| Formula | System | Functional | ⟨ε^S⟩, static relative permittivity | Smallest principal component of the clamped static dielectric tensor | Middle eigenvalue of the static dielectric tensor at fixed strain | Largest principal static εr at constant strain |
|---|---|---|---|---|---|---|
| monoclinic (P21/c) ZrO2 with La on 6.25% and Ga on 6.25% of cation sites and compensating vacancies on 3.12% of O sites | cell and ions relaxed to zero stress, single Zr28La2Ga2O62 SQS cell | DFT-PBEsol | 22.0 | 18.8 | 22.9 | 24.5 |